Calculated properties

Crystal, Symmetry, Method, Static refractive index n(0), High-frequency dielectric constant, Index of refraction n for 589 nm light, Double refraction at long wavelengths, Δn at 589 nm, Reciprocal dispersive power
antimony thiophosphate (SbPS4), #20, r2SCAN+rVV10 shifted to the HSE06 gap, 2.64, 6.98, 2.89, 0.207, 0.259, 7.7
Li2NdReN4, #31, r2SCAN shifted to the HSE06 gap, 2.54, 6.44, 2.70, 0.115, 0.149, 12
C4H5CoN9, #14, r2SCAN+rVV10 shifted to the HSE06 gap, 1.91, 3.67, 1.99, 0.236, 0.262, 16
FeSnF4, #14, r2SCAN+U shifted to the HSE06 gap, 1.81, 3.27, 1.86, 0.007, 0.007, 22